Formula  Symmetry  Method  Remark  Energy relative to the composition-weighted average of Cs₂ThI₆ and Cs₂ThBr₆ in their P-3m1 forms [meV atom⁻¹]
Cs2ThIBr5  Cm  HSE06  doubtful: it includes the strain energy of another functional's geometry  2.575
Cs₂ThI₂Br₄  #12  HSE06  doubtful: it includes the strain energy of another functional's geometry  1.035